First-principles data

When the (10-10) surface of Mg4Au3In in R-3m (6.8 Å film) is calculated with HISS, the computed band gap is 0.00 eV.

When a (110)-oriented Ni$_{3}$InAl$_{2}$ surface in No. 123 (slab thickness = 4.1 Å) is calculated with HSE06 hybrid DFT, the computed band gap is 0.00 eV.

We ran MS0 on an ultrathin sheet of Hf$_{2}$TiSe$_{4}$Te$_{2}$ in No. 12 (1 ML) and found that its computed band gap is 0.00 eV.

When SnPb3Se2Te2 in Fmm2 is calculated with DFT-LDA, the computed band gap is 0.00 eV.

We ran HSE06 hybrid DFT on a (110)-cut slab of ordered Sr$_{0.5}$Ca$_{0.5}$Ag (about 11 Å thick, with barium in place of the outermost calcium) and found that its computed band gap is 0.00 eV.

We ran HSE06 hybrid DFT on a (001)-cut slab of Co$_{2}$PtNi$_{2}$ (thickness ≈ 8 Å, indexed as {110} in the underlying tetragonal cell) and found that its computed band gap is 0.00 eV.

When ordered GdNi$_{4}$Si$_{0.5}$Ge$_{0.5}$ in No. 71 is calculated with HSE06 hybrid DFT, the computed band gap is 0.00 eV.

When LiSbO2 in P21/m is calculated with HSE06 hybrid DFT, the computed band gap is 4.19 eV.

We ran HSE06 hybrid DFT on WMoCrC$_{3}$ in No. 156 and found that its computed band gap is 0.00 eV.

When Mn$_{2}$GaB$_{2}$ in No. 65 is calculated with DFT (PBEsol), the computed band gap is 0.00 eV.

When a (010)-cut slab of Sc$_{5}$HfZn$_{6}$ (approximately 14 Å thick, {110} in cubic notation, with zirconium replacing the outermost scandium) is calculated with HSE06 hybrid DFT, the computed band gap is 0.00 eV.

In experiments on bulk Mn3Ge (phase not stated), the band gap is 0 eV (a metal, no gap). When the (10-11) surface of Mn3Ge in P63/mmc (6.0 Å film) is calculated with HSE06 hybrid DFT, the computed band gap is 0.00 eV.

We ran HSE06 hybrid DFT on a (100)-oriented MgGa$_{2}$SiN$_{4}$ surface in No. 121 (slab thickness = 11.4 Å) and found that its computed band gap is 1.07 eV.

We ran HSE06 hybrid DFT on a (110)-oriented Zr$_{2}$Al$_{3}$ surface in No. 83 (slab thickness = 14.0 Å) and found that its computed band gap is 0.00 eV.

When the (11-20) surface of InBiTe2 in R3m (11.0 Å film) is calculated with HSE06 hybrid DFT, the computed band gap is 0.98 eV.

When CaZnGa$_{3}$ in No. 119 is calculated with DFT-LDA, the computed band gap is 0.00 eV.

Experimentally, In0.25Ga0.75As (alloy, F-43m) has a band gap of 1.18 eV (film, strained on GaAs, optical measurement). We ran evGW0@r2SCAN on ordered In$_{0.25}$Ga$_{0.75}$As in No. 38 and found that its computed band gap is 1.00 eV.

We ran PBEsol+DMFT on a (001)-oriented ZrFe$_{4}$Si$_{2}$ surface in No. 136 (slab thickness = 7.3 Å) and found that its computed band gap is 0.00 eV.

We ran HSE06 hybrid DFT on InAl$_{5}$As$_{6}$ in No. 5 and found that its computed band gap is 2.12 eV.

We ran HISS on a (100)-oriented TaAu$_{5}$ surface in No. 12 (slab thickness = 17.9 Å) and found that its computed band gap is 0.00 eV.

We ran DFT (PBEsol) on the (010) surface of AlNbO4 in C2/c (10.1 Å film) and found that its computed band gap is 2.84 eV.

When Rh2NiIn3 in P-3m1 is calculated with HSE06 hybrid DFT, the computed band gap is 0.00 eV.

We ran HSE06 hybrid DFT on a (11$\bar{2}$0)-cut slab of La$_{2}$PdCuO$_{6}$ (about 8 Å thick, with sulfur in place of the outermost oxygen) (remark: doubtful: a missing or small moment may come from starting with too little spin, or none) and found that its computed band gap is 0.00 eV.

We ran DFT (PBEsol) on the (010) surface of Y2PdCuAl4 in Amm2 (4.2 Å film) and found that its computed band gap is 0.00 eV.

We ran HISS on the (100) surface of CaCo4As2 in P42/mnm (14.4 Å film) and found that its computed band gap is 0.00 eV.

We ran HSE06 hybrid DFT on a (110)-oriented CuMoO$_{4}$ surface in No. 63 (slab thickness = 9.6 Å) and found that its computed band gap is 2.09 eV.

Experiment gives bulk Po (β, simple rhombohedral, R-3m) a band gap of 0 eV (metallic, no gap). When the (10-10) surface of Po in R-3m (8.2 Å film) is calculated with N12-SX, the computed band gap is 0.00 eV.

We ran DFT (PBEsol) on Sc$_{4}$ZrRu$_{5}$ in No. 123 and found that its computed band gap is 0.00 eV.

We ran HSEsol on ordered In$_{0.75}$Ga$_{0.25}$P$_{0.25}$As$_{0.75}$ in No. 8 and found that its computed band gap is 0.54 eV.

Experimentally, bulk CoB (Pnma) has a band gap of 0 eV (a metal, no gap). When a (110)-oriented CoB surface in No. 62 (slab thickness = 5.2 Å) is calculated with DFT (PBEsol), the computed band gap is 0.00 eV.

We ran HSE03 on monoclinic double perovskite Sr$_{2}$ScNbO$_{6}$ and found that its computed band gap is 4.37 eV.

We ran r2SCAN+rVV10 on Y5RhPd4 in P4/mmm and found that its computed band gap is 0.00 eV.